Task: estimate the HSE result for the In_Si-Al_Si complex in diamond cubic Si [Fd-3m] (charge -1, spin 1/2, about C3v symmetry, nucleus: Si with 4 Si at 2.35 to 2.36 Å, 7.92 Å from the atom with the most spin, mean of 3 alike) (remark: the isotropic part lacks core polarization).
Answer: isotropic ²⁹Si hyperfine coupling a -10.2 MHz and axial ²⁹Si hyperfine coupling b (A∥ = a + 2b) -1.65 MHz